Simulation summary

Crystal  Space group  System  Theory  Remark  Result
SnO2 glass  -  reaction Sn-O + HCl → Sn-Cl + H-O of one molecule with one Sn-O bond, breaking one 1.92 Å bond, chosen for its low saddle-point energy, between an attacked Sn with 6 O ligands and a leaving O linking 2 Sn at an angle of 140°  r2SCAN+rVV10  this method missed its lab check on reaction energies; a learned potential made the glass; other bonds change too; the search is unsure in glasses with a metal; the molecule falls apart with no barrier; the attacked bond doesn't fully break  reaction Gibbs energy at 25 °C and 1 bar partial pressure of each gas 0.29 eV; reaction Gibbs energy at 400 °C and 1 bar partial pressure of each gas 0.91 eV; reaction Gibbs energy at 900 °C and 1 bar partial pressure of each gas 1.72 eV
reactant complex of the gas-phase protolysis Co(Me-amd)2 + HCl → Co(Me-amd)Cl + HMe-amd  -  quartet; HMe-amd: N,N'-dimethylacetamidine, Me-amd: N,N'-dimethylacetamidinate  r2SCAN-D4//ωB97X-D3(BJ)  not checked against measurements  relative enthalpy at 298 K (vs. separated reactants) -45.9 kJ mol⁻¹
H-terminated Si(001)-(2×1)  -  reaction GeH3(g) + H* → GeH4(g) (abstraction by a radical) at a surface Ge atom next to Ge, simulation cell of area 2.36 nm²  HSE06-D3(BJ)//r2SCAN+rVV10  its k-points omit Γ, so the gap may be too wide  calculated electronic gap of the thin slab model with its surface states prior to the reaction step 2.42 eV; energy of the slab's highest occupied state with respect to vacuum prior to reaction -5.61 eV; E_LUMO − E_vac of the slab before reaction -3.19 eV; calculated thin-slab Eg including surface states after reaction and desorption of any gaseous byproduct 1.38 eV; ε_HOMO of the product slab relative to the vacuum level after removal of any volatile product -5.30 eV; post-reaction slab LUMO (vs. vacuum, any volatile product removed) -3.92 eV
tungsten disulfide  -  PKA on the W sublattice, 2H phase, PKA bonded to 6 S atoms, 150-atom cell at 0 K, r2SCAN+rVV10 lattice constants, PKA launched ~3° off [0001] and 48° from the vector to a bonded neighbour, aimed 0.2 Å wide of the S atom 4.7 Å in front  r2SCAN molecular dynamics  not checked against measurements; not every stronger kick left damage; from the kinematics of one head-on collision with a free atom  threshold Xe ion energy for any lasting displacement damage 15.4 eV; electron beam energy threshold for any lasting displacement damage 732 keV
S-decorated V_N near the interface between Al2O3 and GaN(0001)  -  Al2O3/GaN interface 1, gallium-polar (0001) orientation of the GaN, 1.5 Å into the GaN  HISS  one site in one model; shallow levels aren't counted  charge state with the lowest formation energy at every Fermi level in the GaN gap 1 e
zirconium disilicide  Cmcm  one B atom captured by the Si monovacancy, lowest-energy Si site, B coordinated by 2 Si  RPBE on rescaled r2SCAN geometries  not checked against measurements  interstitial B–vacancy binding energy without zero-point correction (positive = attractive) 2.89 eV; vacancy trap binding energy for the boron interstitial (attraction positive, r2SCAN ZPVE included) 2.89 eV
β-Si3N4(0001) with mixed NH2 (6.0 per nm²) and NH (6.0 per nm²) termination  -  reaction Cr(CO)6 → Cr(CO)5* + CO (neutral ligand's displacement), surface supercell of 1.50 nm²  ωB97M-V//r2SCAN+rVV10  not checked against measurements  Ea (relative to the adsorbed state) 1.51 eV; ΔETS with reactants at infinite separation as reference 1.05 eV; Ea,rev (from adsorbed products) 0.92 eV; energetic span of the reaction path, desorption included (largest rise from any state to a later one) 1.51 eV
one Bi adatom at the triangular-microfaceted B step of the Ti(0001) surface  -  -  transition-state theory on RPBE with PBEsol's prefactor  the same calculation in r2SCAN+rVV10 missed its lab check on barriers  per-path rate constant for interlayer hopping down the step at 25 °C 0.11 s⁻¹; per-path rate constant for interlayer hopping down the step at 100 °C 43 s⁻¹; per-path rate constant for interlayer hopping down the step at 250 °C 38000 s⁻¹; per-path rate constant for interlayer hopping down the step at 400 °C 1.6e+06 s⁻¹
gallium replacing one tantalum atom 3.3 Å below the nitrogen-terminated (10-11) face of ε-phase TaN  -  -  rev-vdW-DF2  this method missed its lab check on pure metals  Ga-on-Ta defect formation energy E_f (chemical potentials: gas-phase GaH3 − 3/2 H2 for Ga, elemental solid for Ta) 1.90 eV
non-crystalline In–Ga–Zn oxide with [In]:[Ga]:[Zn] = 1:2:1  -  Ga atom (bonded to 4 O; 3.48 Å from the defect) at an O vacancy (charge 0; the missing O was bonded to 1 In and 2 Ga; nearest metals Ga at 1.4 Å, Ga at 1.5 Å, In at 3.3 Å, In at 3.4 Å and Ga at 3.5 Å)  LAK on r2SCAN geometries  such values missed their lab check; a learned potential made the glass; includes a lasting rearrangement of the glass  ⁷¹Ga NMR quadrupolar coupling parameter C_Q -14.5 MHz
α-Al2O3  R-3c  F on O's site next to Y on Al's site, charge +1, atom: F with 3 Al at 1.93 to 2.20 Å and 1 Y at 2.39 Å, part of the defect  HSE06 ΔSCF on r2SCAN geometries  such values missed their lab check, which had only other elements  F 1s BE shift referenced to the fluorine-on-oxygen defect with charge +1 -0.21 eV
indium gallium zinc oxide  R3m  Gd atom occupying a Zn lattice site (Gd_Zn), modeled as ordered, charge state q = +1  DFT-r2SCAN  -  Gd off-centering distance d_off 0.02 Å